First-principles data

ScZn₂ (I4₁/amd, tetragonal) by LDA => DOS within ~0.4 eV of EF 0.653 states/eV per atom
In (I4̄3m, cubic), substitutional magnesium dopant (Mg_In) (site 1 of 4), substituted fraction x = 1/29 by LDA (remark: doubtful) => DOS within ~0.4 eV of EF 0.445 states/eV per atom
Cr₃Fe₃Ir₂ (P6̄m2, hexagonal), substitutional platinum on the iron site (Pt_Fe), substituted fraction x = 1/9 by PBE => DOS within ~0.4 eV of EF 1.010 states/eV per atom
Ag₆InSn (P4/mmm, tetragonal), neutral silver vacancy (V_Ag) (next to 8 Ag and 4 Sn), 32 atoms/cell by r²SCAN (remark: doubtful) => DOS within ~0.4 eV of EF 0.277 states/eV per atom
Sr2Pd2In (C2/c) by PBEsol => DOS within ~0.4 eV of EF 0.472 states/eV per atom
TaTi₃Si₄ (Pmmm, orthorhombic) by vdW-DF-C09 => DOS within ~0.4 eV of EF 0.600 states/eV per atom
TaWMo₃P₅ (P3m1, trigonal) by LDA => DOS within ~0.4 eV of EF 0.401 states/eV per atom
BaCu2PAs (I4mm), Sb substituting for As, 1 in 5 by LDA => DOS within ~0.4 eV of EF 0.451 states/eV per atom
La5Pb3 (P63/mcm), Sr substituting for La (8-fold site), 1 in 20 by PBEsol => DOS within ~0.4 eV of EF 1.012 states/eV per atom
Hf₂Zr₃VN₆ (C2, monoclinic), neutral zirconium vacancy (Vac_Zr) (site 1 of 3), 36 atoms/cell by r²SCAN => DOS within ~0.4 eV of EF 0.278 states/eV per atom, spin polarisation in the vicinity of the Fermi level 13.62 %, net μ_spin per cell 4.748 μB, largest atomic spin magnetic moment 1.608 μB
C49 ZrSi₂, neutral silicon vacancy (V_Si) (next to 2 Si and 6 Zr), 30 atoms/cell by WC => DOS within ~0.4 eV of EF 0.263 states/eV per atom
PdNiGeSi (Pmm2, orthorhombic), substitutional tin on the germanium site (Sn_Ge), 25% Sn doping by PBE => DOS within ~0.4 eV of EF 0.325 states/eV per atom
In₇Bi (P6̄m2, hexagonal) by r²SCAN => DOS within ~0.4 eV of EF 0.500 states/eV per atom
W₃Ta₃B₂P₂ (Amm2, orthorhombic) by PBE => DOS within ~0.4 eV of EF 0.509 states/eV per atom
TiNbSi₄ (F222, orthorhombic), substitutional zinc on the silicon site (Zn_Si) (14-fold site), 6.25% Zn doping by PBEsol => DOS within ~0.4 eV of EF 0.285 states/eV per atom
RuIrSi₄ (P4/mmm, tetragonal) by PBEsol => DOS within ~0.4 eV of EF 0.532 states/eV per atom